Compound; Symmetry; Functional; Remark; Bulk modulus divided by modulus of rigidity; Compressional wave velocity [km s⁻¹]; S-wave velocity VS [km s⁻¹]; Average sound speed v_avg [km s⁻¹]; Debye characteristic temperature [K]; Minimal lattice thermal conductivity (k_min) [W/m·K]
MoPd3; R-3m; r2SCAN meta-GGA; metallic, and in good metals electrons carry most of the heat; 3.81; 4.93; 2.17; 2.45; 296; 0.85
Bi3Ni18AsS16; I4/mmm; r2SCAN meta-GGA; metallic, and in good metals electrons carry most of the heat; 2.43; 5.42; 2.79; 3.13; 380; 1.0
ReNd3O7; Cmcm; r2SCAN meta-GGA; -; 1.99; 5.54; 3.04; 3.39; 418; 1.1
Gd3AuO6; P-1; r2SCAN meta-GGA; -; 2.35; 5.03; 2.62; 2.93; 361; 0.98